Simulation summary

free film of non-polar orthorhombic (Pbcn) HfO2, with water at a chemical potential of -1.0 eV from a free molecule's energy at 0 K, from bulk and surface energies alone; r2SCAN on r2SCAN+rVV10 geometries (remark: the same calculation in r2SCAN+rVV10 missed its lab check; rough under about 2 nm); thickness below which it is more stable than the monoclinic (P21/c) phase (at that phase's density): 0.68 nm
gaseous SiF4(NHMe2), name: (dimethylamine)tetrafluorosilicon; ωB97M-V//ωB97X-D3(BJ) (remark: the ion is at best metastable); Si 3s weight in the excess-electron MO of the fragmented anion: 37 %; Si 3p weight in the excess-electron MO of the fragmented anion: 28 %; F 2p weight in the excess-electron MO of the fragmented anion: 23 %; proportion of the fragmented anion's extra-electron orbital not accounted for by shells occupied in the isolated atoms: 11 %; rms radius of the added electron's orbital after fragmentation of the anion: 1.7 Å
β-Si3N4, As_{Si}, charge state -1, off-site As (interstitial–vacancy-like), free-carrier scattering neglected, defect concentration 1×10²⁰ cm⁻³, directionally averaged; HSE06 (partly with r2SCAN force constants) + T-matrix and Boltzmann transport (remark: the same calculation in r2SCAN missed its lab check on dopants that give free carriers; the defect's scattering is probably a little low; may not be converged in the phonon mesh; this method makes the pure crystal's conductivity far too high); phonon heat conductivity at a temperature of 200 K: 117 W/(m·K); phonon heat conductivity at a temperature of 400 K: 65.0 W/(m·K); phonon heat conductivity at a temperature of 600 K: 47.1 W/(m·K)
Si-I, Pt_{Si}, charge +1, spin 1/2, about C3v symmetry, nucleus: Si with 4 Si at 2.36 Å, 9.81 Å from the atom with the most spin, mean of 3 alike; r2SCAN on HSE06 geometries; site spin magnetisation (Voronoi-cell integration): 0.009 electrons
wurtzite AlN, Ge_{N}, charge +2, spin 3/2, about C3v symmetry, nucleus: Al with 3 N at 1.84 Å and 1 Ge at 2.40 Å, 2.4 Å from the atom with the most spin, mean of 3 alike; r2SCAN on HSE06 geometries (remark: the isotropic part lacks core polarization); isotropic component of the aluminum-27 hyperfine interaction: 16.1 MHz; axial hyperfine coupling constant b of ²⁷Al with A∥ = a + 2b: 6.49 MHz
Al/Ni-terminated NiAl(110) with adsorbed Al(CH2CHCH2)I2; optB88-vdW//rev-vdW-DF2 (remark: the same calculation in rev-vdW-DF2 missed its lab check; a bond is so stretched that an adsorbate may be little more than its pieces; some starts fell apart, so it may be short-lived); Ead (negative = bound): -2.27 eV; E_form using solid Al and CH4, HI and H2 gases as references: -1.07 eV
a-InGaZnO4 at a low density of 5.53 g/cm³, O atom (bonded to 2 Ga and 1 Zn; 2.55 Å from the defect) at an O vacancy (charge +2; the missing O was bonded to 1 Ga and 2 Zn; nearest metals Zn at 2.3 Å, Ga at 2.3 Å, Ga at 3.0 Å, Zn at 3.2 Å and Ga at 3.8 Å); r²SCAN (remark: not checked against measurements; a learned potential made the glass; includes a lasting rearrangement of the glass; without the cell's charged background, about 0.2 eV higher per unit of positive charge; with the core hole its sign may differ); O 1s binding energy shift without final-state effects, relative to the O average in the defect-free film: 0.06 eV; O 1s binding energy shift without final-state effects, relative to the same atom in the absence of the defect: 0.07 eV
an isolated pair of neutral B and Ir atoms, lowest electronic state found, positive if the Ir end is positive; scalar-relativistic r2SCAN; dipole moment at a separation of 0.5 Å: -3.01 D; dipole moment at a separation of 0.6 Å: -2.78 D; dipole moment at a separation of 0.7 Å: -2.68 D; dipole moment at a separation of 0.8 Å: -0.75 D; dipole moment at a separation of 0.9 Å: 0.23 D; dipole moment at a separation of 1 Å: 1.21 D
Ru(0001) with one hcp-bound O atom per four top-layer Ru atoms (2×2 periodicity), As atom (bonded to 3 H, and to Ru of the surface) of intact adsorbed AsH3, coverage = 0.99/nm2; r2SCAN ΔSCF on r2SCAN+rVV10 geometries (remark: its lab check passed, but had no case like this; its calibration, in a metal, may not carry over; at best metastable, as a reacted form is lower); As 3d5/2 core-electron binding energy (CEBE) from EF on a scale anchored to one measured line: 42.36 eV
alpha-quartz SiO2, (H_{i} + B_{Si}) complex, charge 0, C1 symmetry, local vibrational mode: the 5th highest of 7, in a phonon gap; r²SCAN (remark: its lab check passed, but had no case like this); change in harmonic wavenumber when the defect's boron-11 atom is replaced by boron-10: 5.5 cm-1
one silver atom on free-standing monolayer 1H-MoSe2 with a vacancy of one molybdenum and all its six selenium neighbours, initial adsorption site, periodic layer of 74 atoms per supercell; HSE06+rVV10 on r2SCAN+rVV10 geometries; energy of the highest occupied state referenced to the atom-side vacuum level: -5.58 eV; lowest unoccupied molecular orbital (LUMO) energy with respect to the vacuum on the atom's side of the sheet: -5.18 eV
an interstitial O2 molecule in amorphous In-Ga oxide (In:Ga = 2:1), at a site beside a void where it rests at charge 0 as a triplet O2 molecule, with O bonded to In at 2.60 Å, and O bonded to In at 2.54 Å; HISS (remark: a learned potential made the glass; not checked against measurements, and a related check on crystals missed; one site in one model; includes a lasting rearrangement of the glass); Ec − ε(0/-2): 1.33 eV; Ec − ε(0/-1): 1.33 eV; Ec − ε(-1/-2): 1.33 eV